compound; symmetry; case; theory; remark; result
CoNb₂Si₂; C2/m; (010) surface, film thickness 7.3 Å; HSE12s; -; work function 4.55 eV
ordered Cs₀.₂K₀.₈H; C2/m; (110) surface, film thickness 11.5 Å; GAM; -; electron affinity 1.19 eV
BiLa₂SbTe₂; P4̄m2; W_Bi defect, substituted fraction x = 1/4; DFT-r2SCAN; doubtful; energy of substitution 4.43 eV
PbInPd; Ima2; -; DFT-PBEsol; -; bulk modulus 86 GPa
ScRhCuSi2; I-4m2; (100) surface, 5.7 Å film; DFT-r2SCAN; -; DOS within ~0.2 eV of EF 0.759 states/eV per atom
U3O8; P-62m; Hf substituting for U, 16.7% Hf; DFT-PBEsol; -; "lattice constant a 6.674 Å; lattice parameter c 4.089 Å; average nearest-neighbor distance at the 6-coordinate dopant site 2.144 Å; volumetric strain based on volume per atom -2.477 %"
PtHfS₄; C2/m; -; PET-MAD-S 1.6+D3(BJ) (machine-learned potential); -; bulk modulus 36 GPa
Ta₆C₅N; Amm2; -; DFT-r2SCAN; -; heat of formation -0.44 eV atom⁻¹
CuAg₂Au₅; I4/mmm; (100) surface, film thickness 10.0 Å; DFT-r2SCAN; -; work function 4.74 eV
Li2Ba2PSb; P-6m2; -; DFT-HSE06; -; V/N 28.5 A^3/atom
GaIn₈Pt₃; Pm3̄m; -; DFT-PBEsol; -; DOS within ~0.4 eV of EF 0.336 states/eV per atom
Mg2YAu2; I4/mmm; Cu substituting for Au, 1 in 10; MS0; doubtful: it includes the strain energy of another functional's geometry; energy of substitution 1.42 eV
MnFe2Al3; P4/mmm; (101) surface, 10.8 Å film; PET-OMat-S (machine-learned potential); -; surface energy per unit area 2.08 J/m2
Pt₂Ta; I4/mmm; (110) surface, film thickness 7.2 Å; DFT-HSE06; -; theoretical bandgap 0.00 eV
SnLiRbBr₅Cl; P1; -; DFT-HSE06; -; V/N 35.3 A^3/atom
Pd₃Ta; P6₃/mmc; (0001) surface, film thickness 11.5 Å; DFT-r2SCAN; -; surface energy per unit area 1.82 J/m2